Relaxed structures from a DFT study of the solute Sn on the (111) surface of Ir (Fm-3m); unreconstructed, with the B step (close-packed, with a triangular microfacet), on the vicinal (332) surface with terraces 12.5 Å wide, one Sn per 8.1 Å of step

They can include metastable forms, forms that only their symmetry keeps from distorting, and reference structures, such as a clean host or a free molecule. Many lattices were held, and may come from another functional.

A slab (80 Ir and 1 Sn atoms), relaxed in PBEsol with the first 39 atoms held:
81
Lattice="8.1361 0 0 0 12.7206 0 0 0 24.6" pbc="T T F"
Ir 1.356 8.095 5.485
Ir 4.068 8.095 5.485
Ir 6.78 8.095 5.485
Ir 0 10.408 5.894
Ir 2.712 10.408 5.894
Ir 5.424 10.408 5.894
Ir 1.356 0 6.303
Ir 4.068 0 6.303
Ir 6.78 0 6.303
Ir 0 2.313 6.711
Ir 2.712 2.313 6.711
Ir 5.424 2.313 6.711
Ir 1.356 4.626 7.12
Ir 4.068 4.626 7.12
Ir 6.78 4.626 7.12
Ir 0 6.939 7.529
Ir 2.712 6.939 7.529
Ir 5.424 6.939 7.529
Ir 1.356 9.251 7.938
Ir 4.068 9.251 7.938
Ir 6.78 9.251 7.938
Ir 0 11.564 8.347
Ir 2.712 11.564 8.347
Ir 5.424 11.564 8.347
Ir 1.356 1.156 8.756
Ir 4.068 1.156 8.756
Ir 6.78 1.156 8.756
Ir 0 3.469 9.165
Ir 2.712 3.469 9.165
Ir 5.424 3.469 9.165
Ir 1.356 5.782 9.573
Ir 4.068 5.782 9.573
Ir 6.78 5.782 9.573
Ir 0 8.095 9.982
Ir 2.712 8.095 9.982
Ir 5.424 8.095 9.982
Ir 1.356 10.408 10.391
Ir 4.068 10.408 10.391
Ir 6.78 10.408 10.391
Ir 2.716 0.003 10.772
Ir 5.42 0.003 10.772
Ir 0 12.715 10.784
Ir 1.356 2.311 11.198
Ir 4.068 2.319 11.204
Ir 6.78 2.311 11.198
Ir 0 4.615 11.625
Ir 2.71 4.608 11.614
Ir 5.427 4.608 11.614
Ir 1.355 6.907 12.018
Ir 4.068 6.906 12.023
Ir 6.781 6.907 12.018
Ir 0 9.245 12.416
Ir 2.7 9.243 12.428
Ir 5.436 9.243 12.428
Ir 1.339 11.542 12.836
Ir 6.797 11.542 12.836
Ir 4.068 11.565 12.807
Ir 0 1.11 13.217
Ir 2.719 1.12 13.202
Ir 5.417 1.12 13.202
Ir 1.357 3.443 13.617
Ir 6.779 3.443 13.617
Ir 4.068 3.477 13.618
Ir 0 5.835 14.145
Ir 2.712 5.812 14.127
Ir 5.424 5.812 14.127
Ir 1.385 8.081 14.422
Ir 4.068 8.112 14.436
Ir 6.752 8.081 14.422
Ir 2.765 10.395 14.827
Ir 5.371 10.395 14.827
Ir 1.375 0.054 15.241
Ir 6.761 0.054 15.241
Ir 4.068 12.71 15.219
Sn 0 10.34 15.326
Ir 0 2.284 15.626
Ir 2.712 2.286 15.619
Ir 5.424 2.286 15.619
Ir 1.354 4.512 15.972
Ir 4.068 4.487 15.988
Ir 6.783 4.512 15.972

A slab (80 Ir and 1 Sn atoms), relaxed in PBEsol with the first 39 atoms held:
81
Lattice="8.1361 0 0 0 12.7206 0 0 0 24.6" pbc="T T F"
Ir 1.356 8.095 5.485
Ir 4.068 8.095 5.485
Ir 6.78 8.095 5.485
Ir 0 10.408 5.894
Ir 2.712 10.408 5.894
Ir 5.424 10.408 5.894
Ir 1.356 0 6.303
Ir 4.068 0 6.303
Ir 6.78 0 6.303
Ir 0 2.313 6.711
Ir 2.712 2.313 6.711
Ir 5.424 2.313 6.711
Ir 1.356 4.626 7.12
Ir 4.068 4.626 7.12
Ir 6.78 4.626 7.12
Ir 0 6.939 7.529
Ir 2.712 6.939 7.529
Ir 5.424 6.939 7.529
Ir 1.356 9.251 7.938
Ir 4.068 9.251 7.938
Ir 6.78 9.251 7.938
Ir 0 11.564 8.347
Ir 2.712 11.564 8.347
Ir 5.424 11.564 8.347
Ir 1.356 1.156 8.756
Ir 4.068 1.156 8.756
Ir 6.78 1.156 8.756
Ir 0 3.469 9.165
Ir 2.712 3.469 9.165
Ir 5.424 3.469 9.165
Ir 1.356 5.782 9.573
Ir 4.068 5.782 9.573
Ir 6.78 5.782 9.573
Ir 0 8.095 9.982
Ir 2.712 8.095 9.982
Ir 5.424 8.095 9.982
Ir 1.356 10.408 10.391
Ir 4.068 10.408 10.391
Ir 6.78 10.408 10.391
Ir 0 0.001 10.774
Ir 2.711 12.717 10.772
Ir 5.425 12.717 10.772
Ir 1.357 2.319 11.204
Ir 4.068 2.319 11.198
Ir 6.779 2.319 11.204
Ir 0 4.613 11.641
Ir 2.703 4.618 11.639
Ir 5.433 4.618 11.639
Ir 1.356 6.906 12.032
Ir 4.068 6.904 12.043
Ir 6.78 6.906 12.032
Ir 0 9.226 12.418
Ir 2.723 9.244 12.401
Ir 5.413 9.244 12.401
Ir 1.351 11.556 12.815
Ir 4.068 11.574 12.808
Ir 6.785 11.556 12.815
Ir 0 1.123 13.206
Ir 2.714 1.12 13.203
Ir 5.423 1.12 13.203
Ir 1.357 3.442 13.644
Ir 4.068 3.434 13.63
Ir 6.779 3.442 13.644
Ir 2.76 5.812 14.153
Ir 5.376 5.812 14.153
Ir 4.068 8.138 14.424
Ir 1.397 8.22 14.435
Ir 6.739 8.22 14.435
Sn 0 5.965 14.515
Ir 0 10.42 14.821
Ir 2.725 10.432 14.817
Ir 5.411 10.432 14.817
Ir 1.357 12.711 15.218
Ir 4.068 12.684 15.225
Ir 6.779 12.711 15.218
Ir 0 2.248 15.629
Ir 2.73 2.22 15.622
Ir 5.406 2.22 15.622
Ir 4.068 4.467 15.989
Ir 1.396 4.381 16.095
Ir 6.741 4.381 16.095

A slab (80 Ir and 1 Sn atoms), relaxed in PBEsol with the first 39 atoms held:
81
Lattice="8.1361 0 0 0 12.7206 0 0 0 24.6" pbc="T T F"
Ir 1.356 8.095 5.485
Ir 4.068 8.095 5.485
Ir 6.78 8.095 5.485
Ir 0 10.408 5.894
Ir 2.712 10.408 5.894
Ir 5.424 10.408 5.894
Ir 1.356 0 6.303
Ir 4.068 0 6.303
Ir 6.78 0 6.303
Ir 0 2.313 6.711
Ir 2.712 2.313 6.711
Ir 5.424 2.313 6.711
Ir 1.356 4.626 7.12
Ir 4.068 4.626 7.12
Ir 6.78 4.626 7.12
Ir 0 6.939 7.529
Ir 2.712 6.939 7.529
Ir 5.424 6.939 7.529
Ir 1.356 9.251 7.938
Ir 4.068 9.251 7.938
Ir 6.78 9.251 7.938
Ir 0 11.564 8.347
Ir 2.712 11.564 8.347
Ir 5.424 11.564 8.347
Ir 1.356 1.156 8.756
Ir 4.068 1.156 8.756
Ir 6.78 1.156 8.756
Ir 0 3.469 9.165
Ir 2.712 3.469 9.165
Ir 5.424 3.469 9.165
Ir 1.356 5.782 9.573
Ir 4.068 5.782 9.573
Ir 6.78 5.782 9.573
Ir 0 8.095 9.982
Ir 2.712 8.095 9.982
Ir 5.424 8.095 9.982
Ir 1.356 10.408 10.391
Ir 4.068 10.408 10.391
Ir 6.78 10.408 10.391
Ir 2.714 12.714 10.781
Ir 5.424 12.717 10.778
Ir 8.134 12.714 10.781
Ir 1.356 2.297 11.171
Ir 4.068 2.314 11.198
Ir 6.78 2.314 11.198
Ir 2.714 4.606 11.624
Ir 5.424 4.616 11.628
Ir 8.134 4.606 11.624
Ir 1.356 6.901 12.026
Ir 4.071 6.91 12.022
Ir 6.777 6.91 12.022
Ir 0 9.235 12.419
Ir 2.712 9.235 12.419
Ir 5.424 9.236 12.421
Ir 4.065 11.547 12.813
Ir 6.783 11.547 12.813
Ir 1.356 11.561 12.829
Ir 0.004 1.134 13.207
Ir 2.708 1.134 13.207
Ir 5.424 1.122 13.208
Ir 4.055 3.447 13.629
Ir 6.793 3.447 13.629
Ir 1.356 3.461 13.64
Ir 2.718 5.808 14.094
Ir 8.13 5.808 14.094
Ir 5.424 5.848 14.15
Ir 1.356 8.116 14.418
Ir 4.066 8.122 14.429
Ir 6.782 8.122 14.429
Ir 2.715 10.395 14.817
Ir 5.424 10.428 14.823
Ir 8.134 10.395 14.817
Ir 1.356 0.009 15.228
Ir 4.067 12.7 15.219
Ir 6.781 12.7 15.219
Ir 2.743 2.234 15.615
Ir 8.105 2.234 15.615
Ir 5.424 2.26 15.637
Ir 4.125 4.499 16.001
Ir 6.723 4.499 16.001
Sn 1.356 4.601 16.323

A slab (81 Ir and 1 Sn atoms), relaxed in PBEsol with the first 39 atoms held:
82
Lattice="8.1361 0 0 0 12.7206 0 0 0 24.6" pbc="T T F"
Ir 1.356 8.095 5.485
Ir 4.068 8.095 5.485
Ir 6.78 8.095 5.485
Ir 0 10.408 5.894
Ir 2.712 10.408 5.894
Ir 5.424 10.408 5.894
Ir 1.356 0 6.303
Ir 4.068 0 6.303
Ir 6.78 0 6.303
Ir 0 2.313 6.711
Ir 2.712 2.313 6.711
Ir 5.424 2.313 6.711
Ir 1.356 4.626 7.12
Ir 4.068 4.626 7.12
Ir 6.78 4.626 7.12
Ir 0 6.939 7.529
Ir 2.712 6.939 7.529
Ir 5.424 6.939 7.529
Ir 1.356 9.251 7.938
Ir 4.068 9.251 7.938
Ir 6.78 9.251 7.938
Ir 0 11.564 8.347
Ir 2.712 11.564 8.347
Ir 5.424 11.564 8.347
Ir 1.356 1.156 8.756
Ir 4.068 1.156 8.756
Ir 6.78 1.156 8.756
Ir 0 3.469 9.165
Ir 2.712 3.469 9.165
Ir 5.424 3.469 9.165
Ir 1.356 5.782 9.573
Ir 4.068 5.782 9.573
Ir 6.78 5.782 9.573
Ir 0 8.095 9.982
Ir 2.712 8.095 9.982
Ir 5.424 8.095 9.982
Ir 1.356 10.408 10.391
Ir 4.068 10.408 10.391
Ir 6.78 10.408 10.391
Ir 2.712 12.715 10.78
Ir 5.425 12.711 10.781
Ir 8.135 12.711 10.781
Ir 1.354 2.31 11.195
Ir 4.07 2.31 11.195
Ir 6.78 2.313 11.2
Ir 2.712 4.596 11.593
Ir 5.425 4.612 11.623
Ir 8.135 4.612 11.623
Ir 1.356 6.908 12.036
Ir 4.068 6.908 12.036
Ir 6.78 6.907 12.024
Ir 0.002 9.236 12.415
Ir 2.712 9.232 12.43
Ir 5.422 9.236 12.415
Ir 6.78 11.546 12.827
Ir 1.359 11.554 12.831
Ir 4.066 11.554 12.831
Ir 0.001 1.128 13.208
Ir 2.712 1.133 13.213
Ir 5.423 1.128 13.208
Ir 6.78 3.443 13.623
Ir 1.356 3.456 13.627
Ir 4.068 3.456 13.627
Ir 2.712 5.779 14.066
Ir 5.445 5.83 14.149
Ir 8.115 5.83 14.149
Ir 6.78 8.128 14.422
Ir 1.345 8.129 14.47
Ir 4.079 8.129 14.47
Ir 2.712 10.426 14.831
Ir 5.426 10.412 14.825
Ir 8.134 10.412 14.825
Ir 1.354 0.005 15.228
Ir 4.07 0.005 15.228
Ir 6.78 12.714 15.224
Ir 2.712 2.288 15.629
Ir 5.427 2.269 15.625
Ir 8.133 2.269 15.625
Ir 1.336 4.508 16.008
Ir 4.088 4.508 16.008
Ir 6.78 4.492 15.985
Sn 2.712 6.883 16.578

A slab (81 Ir and 1 Sn atoms), relaxed in PBEsol with the first 39 atoms held:
82
Lattice="8.1361 0 0 0 12.7206 0 0 0 24.6" pbc="T T F"
Ir 1.356 8.095 5.485
Ir 4.068 8.095 5.485
Ir 6.78 8.095 5.485
Ir 0 10.408 5.894
Ir 2.712 10.408 5.894
Ir 5.424 10.408 5.894
Ir 1.356 0 6.303
Ir 4.068 0 6.303
Ir 6.78 0 6.303
Ir 0 2.313 6.711
Ir 2.712 2.313 6.711
Ir 5.424 2.313 6.711
Ir 1.356 4.626 7.12
Ir 4.068 4.626 7.12
Ir 6.78 4.626 7.12
Ir 0 6.939 7.529
Ir 2.712 6.939 7.529
Ir 5.424 6.939 7.529
Ir 1.356 9.251 7.938
Ir 4.068 9.251 7.938
Ir 6.78 9.251 7.938
Ir 0 11.564 8.347
Ir 2.712 11.564 8.347
Ir 5.424 11.564 8.347
Ir 1.356 1.156 8.756
Ir 4.068 1.156 8.756
Ir 6.78 1.156 8.756
Ir 0 3.469 9.165
Ir 2.712 3.469 9.165
Ir 5.424 3.469 9.165
Ir 1.356 5.782 9.573
Ir 4.068 5.782 9.573
Ir 6.78 5.782 9.573
Ir 0 8.095 9.982
Ir 2.712 8.095 9.982
Ir 5.424 8.095 9.982
Ir 1.356 10.408 10.391
Ir 4.068 10.408 10.391
Ir 6.78 10.408 10.391
Ir 5.424 0.001 10.773
Ir 2.714 12.717 10.779
Ir 8.134 12.717 10.779
Ir 1.356 2.315 11.198
Ir 4.072 2.316 11.199
Ir 6.776 2.316 11.199
Ir 2.713 4.611 11.622
Ir 5.424 4.612 11.622
Ir 8.135 4.611 11.622
Ir 1.356 6.905 12.032
Ir 4.068 6.903 12.028
Ir 6.78 6.903 12.028
Ir 0.009 9.238 12.419
Ir 2.703 9.238 12.419
Ir 5.424 9.237 12.413
Ir 1.356 11.548 12.843
Ir 4.062 11.557 12.824
Ir 6.786 11.557 12.824
Ir 0.002 1.116 13.207
Ir 2.71 1.116 13.207
Ir 5.424 1.121 13.21
Ir 1.356 3.442 13.617
Ir 4.068 3.446 13.621
Ir 6.78 3.446 13.621
Ir 2.715 5.822 14.146
Ir 5.424 5.825 14.147
Ir 8.133 5.822 14.146
Ir 1.356 8.104 14.424
Ir 4.071 8.109 14.421
Ir 6.777 8.109 14.421
Ir 5.424 10.399 14.817
Ir 2.766 10.373 14.857
Ir 8.082 10.373 14.857
Ir 4.079 0.004 15.224
Ir 6.769 0.004 15.224
Ir 1.356 0.042 15.274
Ir 2.719 2.281 15.622
Ir 5.424 2.28 15.624
Ir 8.129 2.281 15.622
Ir 1.356 4.5 15.978
Ir 4.068 4.501 15.983
Ir 6.78 4.501 15.983
Sn 1.356 10.793 17.117

A slab (81 Ir and 1 Sn atoms), relaxed in PBEsol with the first 39 atoms held:
82
Lattice="8.1361 0 0 0 12.7206 0 0 0 24.6" pbc="T T F"
Ir 1.356 8.095 5.485
Ir 4.068 8.095 5.485
Ir 6.78 8.095 5.485
Ir 0 10.408 5.894
Ir 2.712 10.408 5.894
Ir 5.424 10.408 5.894
Ir 1.356 0 6.303
Ir 4.068 0 6.303
Ir 6.78 0 6.303
Ir 0 2.313 6.711
Ir 2.712 2.313 6.711
Ir 5.424 2.313 6.711
Ir 1.356 4.626 7.12
Ir 4.068 4.626 7.12
Ir 6.78 4.626 7.12
Ir 0 6.939 7.529
Ir 2.712 6.939 7.529
Ir 5.424 6.939 7.529
Ir 1.356 9.251 7.938
Ir 4.068 9.251 7.938
Ir 6.78 9.251 7.938
Ir 0 11.564 8.347
Ir 2.712 11.564 8.347
Ir 5.424 11.564 8.347
Ir 1.356 1.156 8.756
Ir 4.068 1.156 8.756
Ir 6.78 1.156 8.756
Ir 0 3.469 9.165
Ir 2.712 3.469 9.165
Ir 5.424 3.469 9.165
Ir 1.356 5.782 9.573
Ir 4.068 5.782 9.573
Ir 6.78 5.782 9.573
Ir 0 8.095 9.982
Ir 2.712 8.095 9.982
Ir 5.424 8.095 9.982
Ir 1.356 10.408 10.391
Ir 4.068 10.408 10.391
Ir 6.78 10.408 10.391
Ir 0 12.714 10.788
Ir 2.716 12.717 10.775
Ir 5.42 12.717 10.775
Ir 1.357 2.318 11.196
Ir 4.068 2.324 11.191
Ir 6.779 2.318 11.196
Ir 0 4.613 11.623
Ir 2.711 4.611 11.624
Ir 5.425 4.611 11.624
Ir 1.358 6.902 12.03
Ir 4.068 6.903 12.025
Ir 6.778 6.902 12.03
Ir 0 9.231 12.399
Ir 2.709 9.24 12.42
Ir 5.427 9.24 12.42
Ir 1.349 11.556 12.84
Ir 4.068 11.555 12.828
Ir 6.787 11.556 12.84
Ir 0 1.114 13.22
Ir 2.717 1.129 13.191
Ir 5.419 1.129 13.191
Ir 1.354 3.435 13.621
Ir 4.068 3.445 13.623
Ir 6.782 3.435 13.621
Ir 0 5.825 14.148
Ir 2.714 5.828 14.146
Ir 5.423 5.828 14.146
Ir 1.354 8.114 14.419
Ir 4.068 8.114 14.421
Ir 6.782 8.114 14.419
Ir 2.729 10.391 14.825
Ir 5.407 10.391 14.825
Ir 0 10.373 14.852
Ir 4.068 -0.001 15.217
Ir 1.38 0.001 15.271
Ir 6.757 0.001 15.271
Ir 0 2.291 15.634
Ir 2.716 2.276 15.618
Ir 5.42 2.276 15.618
Ir 1.359 4.5 15.978
Ir 4.068 4.5 15.982
Ir 6.778 4.5 15.978
Sn 0 11.565 17.279
